Calculated properties

Crystal; Space group; Case; Functional; Remark; Result
O2 molecule at an interstitial site in amorphous InGaZnO with an In:Ga:Zn ratio of 5:1:6; -; E_F = E_CBM, with respect to O2(g), site bordering a void, geometry at charge 0: spin-triplet O2, both O atoms without metal bonds; HISS; "a learned potential made the glass; not checked against measurements, and a related check on crystals missed; without dispersion; one site in one model"; "formation energy (charge 0) 0.75 eV; formation energy (charge -1) -0.47 eV; formation energy (charge -2) -0.56 eV"
amorphous indium gallium zinc oxide (In:Ga:Zn = 1:3:2 in atomic ratio) with interstitial oxygen; -; site hosting a peroxide anion at net defect charge 0, cation–O distances 1.87 Å (Ga) and 2.03 Å (Zn) for one atom, 2.13 Å (Zn) and 2.20 Å (In) for the other; DD-PBE0; "a learned potential made the glass; not checked against measurements, and a related check on crystals missed; one site in one model; includes a lasting rearrangement of the glass"; "transition level below conduction band (0/-2) 1.54 eV; transition level above valence band (0/-2) 2.41 eV"
dititanium nitride; No. 136; nitrogen-site platinum; r2SCAN; -; "magnetic moment of Pt 0.0 μB; relaxation volume 17.0 Å³; shortest Pt-Ti distance 2.20 Å"
gas-phase dissociation Ti(NMe2)(OH)⁺ → Ti(NMe2)⁺ + OH; -; -; ωB97M-V//ωB97X-D3(BJ); not checked against measurements; dissociation energy at 0 K 4.91 eV
amorphous phase of MgSiO3; -; reaction Si-O + HF → Si-F + H-O of one molecule with one Si-O bond, one scissile bond (1.59 Å, chosen for a low TS), attacked Si center bound to 4 O, leaving-group O to 1 Si and 2 Mg at 90° and 135° to the scissile bond; rev-vdW-DF2 on r2SCAN+rVV10 geometries; "the same calculation in r2SCAN+rVV10 missed its lab check on reaction energies; a learned potential made the glass; other bonds change too; the search is unsure in glasses with a metal; the attacked bond doesn't fully break; counted from a lower form of the glass"; reaction energy (from the free gas and the empty glass, negative if favourable) -0.24 eV
gaseous FeCl3; -; name: iron trichloride; r2SCAN-D4//ωB97X-D3(BJ); not checked against measurements; "vertical ionization energy 10.97 eV; vertical electron affinity 3.44 eV; adiabatic electron affinity 3.59 eV; anion vertical detachment energy 3.84 eV"
unfunctionalized (0001) face of hexagonal La2O3; -; "Hf atom (in Cl3Hf; bonded to 3 Cl, and to 2 O of the surface) of the adsorbed product of the step HfCl4 → HfCl3* + Cl*, 0.83 nm⁻² coverage"; PBEsol ΔSCF on r2SCAN+rVV10 geometries; "its lab check passed, but had no case like this; its calibration, in a metal, may not carry over; the product may have lower forms; a little less sure, as it converged slowly; less sure for a transition metal in a compound"; core-level Hf 4f7/2 binding energy (from the vacuum level of the adsorbate-free surface, calibrated to one measured line) 20.46 eV
(Al, Sc)-codoped Pbcn HfO2 with 6.25% Al and 6.25% Sc on the cation sublattice and 3.12% compensating vacancies on the O sublattice; -; fully relaxed, single Hf28Al2Sc2O62 SQS; PBEsol; not checked against measurements; "shortest edge of the pseudocubic cell 4.924 Å; middle edge of the pseudocubic cell 5.158 Å; longest edge of the pseudocubic cell 5.604 Å"
vanadium aluminum carbide; No. 194; diffusion of interstitial hydrogen; r2SCAN+rVV10 on rescaled r2SCAN geometries; not checked against measurements; "migration barrier for diffusion in three dimensions (without zero-point energy) 2.21 eV; migration barrier for diffusion in three dimensions (with zero-point energy from r2SCAN) 2.31 eV"
Al_Ga+F near the a-SiO2/a-InGaZnO4 interface (model 2); -; in the amorphous InGaZnO4, 4.1 Å away from interface 1; r2SCAN; "one site in one model; shallow levels aren't counted; includes a wider rearrangement of the stack"; "stable charge with the Fermi level at the VBM of amorphous InGaZnO4 1 e; stable charge with the Fermi level at the CBM of amorphous InGaZnO4 -1 e"
monoclinic HfO2(010) between W(110) electrodes; -; "W atom (bonded to 10 W at 2.56 to 3.27 Å; in the electrode's outer plane) in a stack"; LAK ΔSCF on r2SCAN geometries; "atoms' shifts narrowly missed their lab check; one small model of the interface"; "core-level W 4f7/2 binding energy (from the Fermi level, calibrated to one measured line) 30.75 eV; core-level W 4f binding-energy shift (relative to the mean line inside the electrode) -0.33 eV"
amorphous MoO3 with 4.1 OH per nm² (a model of molybdenum's native oxide); -; reaction O-H* + Ru(EtCp)2 → O-Ru(EtCp)* + EtCpH (Ru(EtCp)2 = bis(ethylcyclopentadienyl)ruthenium), 1.46 nm² cell; HSE06-D3(BJ)//r2SCAN+rVV10; "not checked against measurements; one patch of a glass that a learned potential made"; "reaction energy (from the separated reactants to the adsorbed products) -0.57 eV; reaction energy (from the separated reactants to the separated products) 0.58 eV; reaction energy (from the separated reactants to the separated products, with the surface annealed) 0.44 eV; desorption energy of the gaseous product 1.16 eV"
O3* dissociation to O2* + O* on Cl/Rh(111) with 4.0 Cl atoms/nm²; -; surface cell area 1.01 nm²; harmonic transition-state theory on rev-vdW-DF2; "this method missed its lab check on clean surfaces' barriers; a stray imaginary mode, so a lower structure may lie near; no saddle was found on the path"; "log10 of the backward rate constant in s⁻¹ (300 °C, per site at unit coverages) -6.5; log10 of the reaction probability per collision from the gas (300 °C, if the layer doesn't block it) 0.0"
Si32C16O48H32 model of organosilicate glass (SiCOH) in which one bridge in four is CH2; -; reaction Si-O + HF → Si-F + H-O of one molecule with one Si-O bond, at one Si–O–Si linkage of 162°, 1.62 Å breaking bond selected for a low-energy final state, target Si bonded to 4 O, leaving O to 2 Si; r2SCAN+rVV10; "barely checked against measurements; the glass is a bond-switching model; probably about 0.2 eV too low, to judge by coupled cluster on molecules"; "transition-state energy (relative to the free gas and the empty glass) 0.60 eV; activation barrier (from the molecule's lowest state beside the bond) 1.04 eV"
OH-covered wurtzite CoO(0001) (5.7 bridging OH/nm²) as a model for the native oxide on Co; -; reaction O-H* + MoO2Cl2 → O-MoO2Cl* + HCl, 1.40 nm² supercell; r2SCAN+rVV10; "not checked against measurements; other bonds change too"; reaction energy (from the separated reactants to the separated products) -1.49 eV
the gas-phase dissociative electron attachment e⁻ + POI2 → POI + I⁻; -; -; B2GP-PLYP-D3(BJ)//ωB97X-D3(BJ); not checked against measurements; thermochemical threshold energy at 0 K -2.29 eV
CuH adsorbed on the Cu (111) facet; -; -; rev-vdW-DF2; -; "shortest bond from adsorbate Cu to surface Cu 2.35 Å; shortest bond from adsorbate H to surface Cu 1.81 Å; Cu-H bond length within the adsorbate 1.81 Å"
Si0.5Ge0.5(100)-(2×1):H (one H per dimer atom); -; etch step (*Ge)2(*GeH)SiH + H(g) → (*Ge)(*GeH)SiH2 + *Ge• (H• breaking the Si-Ge back bond, from the Si side), at a site with one Si that starts bonded to H at 1.49, Ge at 2.38, Ge at 2.39 and Ge at 2.45 Å, whose 2.39 Å bond breaks, 1.22 nm² cell; r2SCAN+rVV10; one random arrangement of the alloy; change in the cell's outward dipole (with the products adsorbed, from the surface before the step) -0.04 e Å
bare Ru(0001) surface versus a methylated amorphous SiO2 surface used to model SiOCH, with 2.8 Si-CH3 and 1.4 OH per nm²; -; "initial uptake of (1-ethyl-1,4-cyclohexadiene)(ethylbenzene)ruthenium after the inhibitor trimethoxy(propyl)silane (100 Pa; a full layer wherever it stays), p_precursor = 10 Pa"; transition-state theory on r2SCAN+rVV10 (no better than guessing on published processes); "this method missed its lab check on sticking probabilities; first steps on ideal surfaces, not a film's selectivity; one patch of a glass that a learned potential made; the limits are for a further step that takes 1 s or no time; the slab may have a lower form; this approach missed its lab check on selectivity; uptake on Ru(0001) is rough; uptake on SiOCH may be too low"; "lower limit of log10 of the uptake rate on Ru(0001) over that on SiOCH (150 °C) -14.5; lower limit of log10 of the uptake rate on Ru(0001) over that on SiOCH (250 °C) -11.3; lower limit of log10 of the uptake rate on Ru(0001) over that on SiOCH (350 °C) -10.3; upper limit of log10 of the uptake rate on Ru(0001) over that on SiOCH (150 °C) -12.5; upper limit of log10 of the uptake rate on Ru(0001) over that on SiOCH (250 °C) -7.2; upper limit of log10 of the uptake rate on Ru(0001) over that on SiOCH (350 °C) -4.4"
SiH2I_ads → SiH2_ads + I_ads on silicon-terminated NbSi2(10-12); -; -; r2SCAN+rVV10//rev-vdW-DF2; "not checked against measurements; a bond is so stretched that an adsorbate may be little more than its pieces"; reaction energy (each species adsorbed separately) -0.59 eV
CH3N(CH3)CH2CH2NCH3* → CH3N(CH3)CH2CH2NCH2* + H* on Ni/Si-terminated NiSi(111); -; -; RPBE//rev-vdW-DF2; -; activation barrier from the adsorbed reactant 0.94 eV
originally adsorbate-free amorphous HfO2 following oxygen-to-fluorine exchange (5.0 O removed per nm², 2 F added per O removed); -; removal of one surface atom as HfF4(g), 1.20 nm² surface cell; RPBE//r2SCAN+rVV10; "not checked against measurements; a rebuilt layer, which a real surface needn't reach; an upper bound; one patch of a glass that a learned potential made"; removal energy (at the easiest site found, with any ligands taken from the surface) 1.10 eV
reaction H2* → 2 H* on Ru/Si-terminated CsCl-type RuSi(110); -; -; r2SCAN+rVV10//rev-vdW-DF2; the same calculation in rev-vdW-DF2 missed its lab check; "activation barrier from the adsorbed reactant 0.09 eV; energy of the transition state relative to the gas-phase reactant -0.39 eV"
nickel trifluoride; No. 148; -; r2SCAN+rVV10//rev-vdW-DF2; "not checked against measurements; open d shells are described poorly without a U"; "harmonic free energy of formation at 200 °C (from solid Ni and F2 gas at 1 bar) -1.673 eV/atom; harmonic free energy of formation at 300 °C (from solid Ni and F2 gas at 1 bar) -1.610 eV/atom; harmonic free energy of formation at 400 °C (from solid Ni and F2 gas at 1 bar) -1.548 eV/atom"
gaseous TiCl(OMe); -; name: chloro(methoxo)titanium; ωB97M-V//ωB97X-D3(BJ); -; "change in the cation's energy on relaxing from the neutral's geometry -0.28 eV; change in the anion's energy on relaxing from the neutral's geometry -0.03 eV"
PF2O adsorbed on the Ru (0001) facet; -; -; rev-vdW-DF2; -; "net Bader charge on the adsorbate -0.50 e; work function change on adsorption (one adsorbate per 1.02 nm²) 0.25 eV; highest harmonic wavenumber of the adsorbate 881 cm-1"
α-cristobalite SiO2(101) with 4.9 OCH3 per nm²; -; recoil ejection of H from the surface, PKA: outermost H with 1 H–C bond to the surface, E_PKA = 4.96 eV, direction: outward normal, cell: 1.63 nm², temperature: 0 K, one trajectory; r2SCAN molecular dynamics; -; "magnetic moment within the H's atomic spheres (at 1.88 fs) 0.00 μB; magnetic moment within the H's atomic spheres (at 4.51 fs) 0.23 μB; magnetic moment within the H's atomic spheres (at 8.66 fs) 0.33 μB; magnetic moment within the H's atomic spheres (at 14.52 fs) 0.35 μB; magnetic moment within the H's atomic spheres (at 21.93 fs) 0.37 μB"
gas-phase dissociative electron attachment e⁻ + Ru(allyl)Br(CO)3 → Ru(allyl)(CO)3 + Br⁻; -; -; r2SCAN-D4//ωB97X-D3(BJ); not checked against measurements; thermochemical threshold energy at 0 K -0.38 eV
iridium dioxide; No. 136; H at a vacancy trap on the Ir sublattice, H adjacent to 1 O; r2SCAN; -; "vibrational energy ħω of H in the fixed host (lowest of three modes) 56 meV; vibrational energy ħω of H in the fixed host (middle of three modes) 110 meV; vibrational energy ħω of H in the fixed host (highest of three modes) 416 meV"
amorphous In-Ga-Zn-O (In:Ga:Zn = 2:1:2); -; "O atom (bonded to 1 In, 1 Ga and 2 Zn; to 1 In, 1 Ga and 1 Zn without the defect; 3.52 Å from the defect) at interstitial H (charge +1; as a hydroxyl; nearest metals Ga at 2.3 Å, Ga at 2.5 Å, Zn at 2.7 Å, Ga at 3.3 Å and In at 3.3 Å)"; r2SCAN; "such values missed their lab check; a learned potential made the glass; includes a lasting rearrangement of the glass"; "quadrupole coupling C_Q of ¹⁷O -2.35 MHz; field-gradient asymmetry η 0.41"
gas-phase dissociative electron attachment e⁻ + GeCl2(NEtMe) → GeCl2 + NEtMe⁻; -; -; ωB97M-V//ωB97X-D3(BJ); not checked against measurements; thermochemical threshold energy at 0 K 0.56 eV
substrate-free ZrO2 film with a thickness of 5 cation layers, cut parallel to the (111) plane of the polar Pca21 crystal; -; polar axis along c, 1 O per surface replaced by 2 F each, per 46 Å² cell; r2SCAN on r2SCAN+rVV10 geometries; not checked against measurements; energy of the crystal that it was cut from relative to the bulk monoclinic (P21/c) phase 50.0 meV per cation